Computed values

hexagonal U2Hf in P6/mmm
functional: PET-OMat-S (machine-learned potential)
remark: without LO-TO splitting
maximum zone-center phonon frequency (no LO-TO splitting): 134 cm^-1

rhombohedral CaRuNi3O8 in R-3m
functional: SevenNet-0 (machine-learned potential)
remark: without LO-TO splitting
maximum zone-center phonon frequency (no LO-TO splitting): 528 cm^-1

Ca2LiGa3Al4 in P-4m2
functional: PET-OMat-S (machine-learned potential)
remark: without LO-TO splitting
maximum zone-center phonon frequency (no LO-TO splitting): 401 cm^-1

tetragonal Pt5AlGe in P4/mmm
functional: PET-OMAD-S (machine-learned potential)
remark: without LO-TO splitting
maximum zone-center phonon frequency (no LO-TO splitting): 259 cm^-1

Zr4Cr2IrRh in P4/mmm
functional: SevenNet-l3i5 (machine-learned potential)
remark: without LO-TO splitting
maximum zone-center phonon frequency (no LO-TO splitting): 212 cm^-1

tetragonal SrSi6 in P4/mmm
functional: DFT (PBEsol)
remark: without LO-TO splitting
maximum zone-center phonon frequency (no LO-TO splitting): 352 cm^-1

cubic MgPd2Ag in F-43m
functional: optB88-vdW
remark: without LO-TO splitting
maximum zone-center phonon frequency (no LO-TO splitting): 249 cm^-1

orthorhombic Ta2Nb3Hg in Cmmm
functional: DFT (PBEsol)
remark: without LO-TO splitting
maximum zone-center phonon frequency (no LO-TO splitting): 219 cm^-1

trigonal Cr4Zn2CS in P-3m1
functional: r2SCAN meta-GGA
remark: not the ground state; doubtful: it relaxed to a cell whose proportions differ from the given one's by over 8%; without LO-TO splitting
maximum zone-center phonon frequency (no LO-TO splitting): 637 cm^-1

monoclinic C2H6Cd in P21/c, under 2 GPa
functional: r2SCAN+D3(BJ)
remark: without LO-TO splitting
maximum zone-center phonon frequency (no LO-TO splitting): 3165 cm^-1

hexagonal Ti2WCu6 in P6/mmm
functional: EAM (force field)
remark: without LO-TO splitting
maximum zone-center phonon frequency (no LO-TO splitting): 257 cm^-1

cubic TlHgF3 in Pm-3m
functional: DFT (PBEsol)
remark: without LO-TO splitting
maximum zone-center phonon frequency (no LO-TO splitting): 401 cm^-1

Fe5Pt4Ni in P4/mmm
functional: EAM (force field)
remark: without LO-TO splitting
maximum zone-center phonon frequency (no LO-TO splitting): 293 cm^-1

triclinic C20H16Cl4Cu4N4 in P-1
functional: rVV10
remark: without LO-TO splitting
maximum zone-center phonon frequency (no LO-TO splitting): 3125 cm^-1

orthorhombic U2CoPtGa in Pmc21
functional: PET-OMat-S (machine-learned potential)
remark: without LO-TO splitting
maximum zone-center phonon frequency (no LO-TO splitting): 242 cm^-1

cubic LiTlGeF6 in F-43m
functional: DFT (PBEsol)
remark: without LO-TO splitting
maximum zone-center phonon frequency (no LO-TO splitting): 571 cm^-1